DFT results

| compound | case | theory | remark | result |
|---|---|---|---|---|
| HfO2(-111) (monoclinic, hydroxylated, 2.3 terminal OH nm⁻² + 2.3 bridging OH nm⁻²) | O atom (bonded to C and Hf) of intact adsorbed Hf(OMe)4, coverage 0.76 × 10¹⁴ cm⁻² | PBEsol ΔSCF on r2SCAN+rVV10 geometries | its lab check passed, but had no case like this; a bond of the surface opens | O 1s core-level binding energy (CLBE, from the surface's pre-adsorption vacuum level, aligned to one measured peak) 536.70 eV; O 1s relative binding energy (substrate line set to zero) 1.35 eV |
| amorphous InGaZnO4 of low density (5.24 g/cm³) | O atom (neighbours Zn at 1.93 Å (which has 3 O), In at 2.11 Å (5 O), In at 2.14 Å (5 O); 3.42 Å from the defect) at an O vacancy (charge +2; the missing O was bonded to 2 Ga and 1 Zn; nearest metals Ga at 2.2 Å, Zn at 2.3 Å, Ga at 2.6 Å, Zn at 3.0 Å and Ga at 3.3 Å) | HSE06 on r2SCAN geometries | such values missed their lab check; a learned potential made the glass; the structure isn't a minimum in HSE06; includes a lasting rearrangement of the glass | ¹⁷O QCC (C_Q) 5.35 MHz; asymmetry parameter of the nuclear quadrupole interaction 0.28 |
| amorphous Ga2O3 | Ga atom (bonded to 4 O; 2.69 Å from the defect) at an O vacancy (charge +2; the missing O was bonded to 3 Ga; nearest metals Ga at 2.1 Å, Ga at 2.1 Å, Ga at 2.3 Å, Ga at 2.7 Å and Ga at 3.1 Å) | HSE06 on r2SCAN geometries | such values missed their lab check; a learned potential made the glass | ⁷¹Ga quadrupolar coupling constant C_Q 15.2 MHz |
| Σ3 (22-1)/(001)[1-10] asymmetric tilt grain boundary in fcc Al | - | r2SCAN + Landauer transport | this method missed its lab check | areal resistance 0.240 fΩ m²; average probability that an electron coming from the (22-1) grain is reflected 22.9 %; average probability that an electron coming from the (001) grain is reflected 28.0 %; Landauer conductance per unit cross-sectional area 1.059 ×10¹⁵ S/m² |
| t-ZrO2 | Ru on the Zr site (RuZr) | HSE06 | less sure for a partly filled d or f shell; the host's gap may be too narrow | (4+/+) defect level above the top of the valence band 1.44 eV; (4+/+) defect level below the bottom of the conduction band 4.30 eV; (+/0) defect level above the top of the valence band 2.34 eV; (+/0) defect level below the bottom of the conduction band 3.40 eV; (0/−) defect level above the top of the valence band 3.11 eV; (0/−) defect level below the bottom of the conduction band 2.63 eV |
| amorphous AlF3 model | reaction Al* + 3 F* + 3 Hhfac(g) → Al vacancy + Al(hfac)3(g) + 3 HF(g) at a top Al atom (originally bonded to 5 F), cell area 1.39 nm² | RPBE//r2SCAN+rVV10 | r2SCAN+rVV10 missed its lab check on which materials etch; one site of one small amorphous model | overall reaction energy per atom removed 1.97 eV |
| a-Si:H with 10 at.% H (H12Si108 model) | reaction Si-Si + HF → Si-F + H-Si of one molecule with one Si-Si bond, at a 2.36 Å bond chosen as representative, where the Si under attack is bound to 4 Si and the departing Si to 4 Si, the latter's back bonds at 88°, 102° and 111° to the bond | PBE0-D3(BJ) on r2SCAN+rVV10 geometries | barely checked against measurements; a learned potential made the glass; some cells of the glass have a lower form; probably about 0.2 eV too low, to judge by coupled cluster on molecules; the highest of 2 saddles | relative TS energy ΔE_TS (w.r.t. the gas-phase reactant and guest-free glass) 1.81 eV |
| (Gd, Ta)-codoped t-Hf0.5Zr0.5O2 (P42/nmc) with dopants on 3.12% and 3.12% of cation sites, respectively | zero external stress, random alloy modelled by one Hf15Zr15GdTaO64 SQS | r2SCAN+rVV10 | - | effective coordination number around Gd 7.7; average length of bonds to Gd 2.323 Å; effective coordination number around Hf 6.5; average length of bonds to Hf 2.138 Å; effective coordination number around Zr 6.6; average length of bonds to Zr 2.152 Å |